1. magnesium titanium tantalum nitride (MgTiTaN3) (C2/m): r2SCAN, for the best-conducting or the mean polarisation (remark: above a zero of ε1 at 2.48 eV that is too damped to count) energy of the lowest plasmon for the best-conducting or the mean polarisation 15.63 eV
2. tantalum arsenide (Ta5As4) (I4/m): r2SCAN+rVV10, for the best-conducting or the mean polarisation (remark: above a zero of ε1 at 0.56 eV that is too damped to count) energy of the lowest plasmon for the best-conducting or the mean polarisation 21.30 eV
3. VRuRh5Ir (Immm): r2SCAN, for the best-conducting or the mean polarisation energy of the lowest plasmon for the best-conducting or the mean polarisation 9.41 eV
4. MgCuSn intermetallic (F-43m): r2SCAN, for the best-conducting or the mean polarisation energy of the lowest plasmon for the best-conducting or the mean polarisation 2.06 eV
5. Cu5Al9TiS20 (R-3m), wavelength: 555, thickness: 200: r2SCAN, for the best-conducting or the mean polarisation (remark: above a zero of ε1 at 1.35 eV that is too damped to count) energy of the lowest plasmon for the best-conducting or the mean polarisation 20.01 eV
6. lithium rhodium germanide (LiRh3Ge6) (P-3m1): r2SCAN, for the best-conducting or the mean polarisation (remark: above a zero of ε1 at 2.46 eV that is too damped to count) energy of the lowest plasmon for the best-conducting or the mean polarisation 19.75 eV
7. V2H (P42/mnm): r2SCAN, for the best-conducting or the mean polarisation (remark: above a zero of ε1 at 2.00 eV that is too damped to count) energy of the lowest plasmon for the best-conducting or the mean polarisation 7.81 eV
8. PtAl3O6H2 (P-3m1): r2SCAN, for the best-conducting or the mean polarisation (remark: above a zero of ε1 at 1.90 eV that is too damped to count) energy of the lowest plasmon for the best-conducting or the mean polarisation 4.14 eV
9. strontium yttrium oxide (Sr3YO4) (P2/c): r2SCAN+rVV10, for the best-conducting or the mean polarisation energy of the lowest plasmon for the best-conducting or the mean polarisation 2.15 eV
10. CsBa5Ta4Nb2O18 (P4/mmm): r2SCAN, for the best-conducting or the mean polarisation energy of the lowest plasmon for the best-conducting or the mean polarisation 2.06 eV
11. Mg14Ti7O12N9 (P3m1): r2SCAN, for the best-conducting or the mean polarisation energy of the lowest plasmon for the best-conducting or the mean polarisation 1.75 eV
12. Li2Cu5Zn5 intermetallic (Pmm2): r2SCAN, for the best-conducting or the mean polarisation energy of the lowest plasmon for the best-conducting or the mean polarisation 13.05 eV
13. NiCu11Al8 intermetallic (R-3m): r2SCAN, for the best-conducting or the mean polarisation (remark: above a zero of ε1 at 1.52 eV that is too damped to count) energy of the lowest plasmon for the best-conducting or the mean polarisation 16.51 eV
14. copper platinum scandium oxide (Cu2PtSc3O6) (P-3m1): r2SCAN, for the best-conducting or the mean polarisation (remark: above a zero of ε1 at 1.05 eV that is too damped to count) energy of the lowest plasmon for the best-conducting or the mean polarisation 12.19 eV
15. Ca2Y2TeSe3 (I4/mmm): r2SCAN, for the best-conducting or the mean polarisation energy of the lowest plasmon for the best-conducting or the mean polarisation 1.90 eV
16. Mg4Ag3 intermetallic (I4/mmm): r2SCAN, for the best-conducting or the mean polarisation energy of the lowest plasmon for the best-conducting or the mean polarisation 8.85 eV
17. Hg2In3 intermetallic (R-3m): r2SCAN, for the best-conducting or the mean polarisation energy of the lowest plasmon for the best-conducting or the mean polarisation 9.87 eV
18. Tb7P2S6 (Fm-3m): r2SCAN, for the best-conducting or the mean polarisation energy of the lowest plasmon for the best-conducting or the mean polarisation 1.78 eV
19. MgTi2TaN4 (P4/mmm): r2SCAN, for the best-conducting or the mean polarisation (remark: above a zero of ε1 at 2.38 eV that is too damped to count) energy of the lowest plasmon for the best-conducting or the mean polarisation 13.28 eV
20. Hf4C3N (Pm-3m): r2SCAN, for the best-conducting or the mean polarisation (remark: above a zero of ε1 at 1.52 eV that is too damped to count) energy of the lowest plasmon for the best-conducting or the mean polarisation 21.79 eV
21. sodium tungsten molybdenum oxide (Na2WMoO6) (Fm-3m): r2SCAN, for the best-conducting or the mean polarisation energy of the lowest plasmon for the best-conducting or the mean polarisation 2.36 eV
22. potassium oxide (K6O) (P6_3/m): r2SCAN, for the best-conducting or the mean polarisation energy of the lowest plasmon for the best-conducting or the mean polarisation 3.07 eV
23. platinum gallium antimonide (Pt12Ga3Sb) (P4/mmm): r2SCAN, for the best-conducting or the mean polarisation (remark: above a zero of ε1 at 0.47 eV that is too damped to count) energy of the lowest plasmon for the best-conducting or the mean polarisation 23.54 eV
24. lanthanum iridium oxide (La4Ir6O19) (I23), wavelength: 633, thickness: 10: PBEsol, for the best-conducting or the mean polarisation (remark: above a zero of ε1 at 1.33 eV that is too damped to count) energy of the lowest plasmon for the best-conducting or the mean polarisation 21.08 eV
25. zinc scandium hafnium nitride (ZnSc8Hf6N15) (C2/m), wavelength: 633, thickness: 10: PBEsol, for the best-conducting or the mean polarisation energy of the lowest plasmon for the best-conducting or the mean polarisation 1.90 eV
26. strontium zirconium nitride (SrZr2N3) (P-3m1): r2SCAN+rVV10, for the best-conducting or the mean polarisation energy of the lowest plasmon for the best-conducting or the mean polarisation 1.78 eV
27. lanthanum nickel arsenide (LaNi2As2) (I4/mmm): r2SCAN, for the best-conducting or the mean polarisation (remark: above a zero of ε1 at 2.23 eV that is too damped to count) energy of the lowest plasmon for the best-conducting or the mean polarisation 16.05 eV
28. KLiBa2Ag2Te6 (Pmmn): r2SCAN+rVV10, for the best-conducting or the mean polarisation energy of the lowest plasmon for the best-conducting or the mean polarisation 2.12 eV
29. ScAl4 intermetallic (Cmmm): r2SCAN, for the best-conducting or the mean polarisation (remark: above a zero of ε1 at 1.70 eV that is too damped to count) energy of the lowest plasmon for the best-conducting or the mean polarisation 15.62 eV
30. ScAl18N17 (P3m1): r2SCAN, for the best-conducting or the mean polarisation energy of the lowest plasmon for the best-conducting or the mean polarisation 1.82 eV
31. Cu11Zn4GeSe16 (R3m), wavelength: 555, thickness: 200: r2SCAN, for the best-conducting or the mean polarisation energy of the lowest plasmon for the best-conducting or the mean polarisation 1.95 eV
32. Ga8Ge2O15 (C2/m), wavelength: 633, thickness: 10: r2SCAN, for the best-conducting or the mean polarisation energy of the lowest plasmon for the best-conducting or the mean polarisation 2.01 eV, photon energy at which transitions between bands give an ε2 of 1 for the best-conducting or the mean polarisation 4.78 eV